DFT results

Within r2SCAN, BaGaSn (space group P63/mmc) is found to have a bulk modulus B of 39 GPa.

Within r2SCAN, Ti (space group R-3m) is found to have a bulk modulus B of 116 GPa. Measurements on Ti (hcp, P63/mmc) find a bulk modulus of 108 GPa.

Within r2SCAN+U, MgMnF6 (space group R-3) is found to have a bulk modulus B of 32 GPa.

Within r2SCAN, SrMgAu2Ge2 (space group P-3m1) is found to have a bulk modulus B of 72 GPa.

Pd6ZnAl (space group P4/mmm) was studied in r2SCAN, where its bulk modulus B equals 176 GPa.

Within r2SCAN+U, SrMnF6 (space group R-3) is found to have a bulk modulus B of 16 GPa.

Within r2SCAN, ScRhInAl4 (space group P4/mmm) is found to have a bulk modulus B of 105 GPa.

Within r2SCAN, Sr5(PO4)3F (space group P63/m) is found to have a bulk modulus B of 84 GPa.

Ti2MnIr2ZnAl2 (space group P-4m2) was studied in r2SCAN, where its bulk modulus B equals 203 GPa.

Y3Pt4Si4 (space group Immm) was studied in r2SCAN, where its bulk modulus B equals 136 GPa.

Fe10Si (space group C2/m) was studied in r2SCAN, where its bulk modulus B equals 183 GPa.

Within r2SCAN, Mg7In (space group I4/mmm) is found to have a bulk modulus B of 42 GPa.

ScIn(BO3)2 (space group R-3) was studied in r2SCAN, where its bulk modulus B equals 175 GPa.

Within r2SCAN, Hf6PtSb2 (space group P-62m) is found to have a bulk modulus B of 137 GPa.

Within r2SCAN, La2Ni3RhGa4 (space group P-4m2) is found to have a bulk modulus B of 112 GPa.

CdInBr3 (space group Pnma) was studied in r2SCAN+rVV10, where its bulk modulus B equals 22 GPa.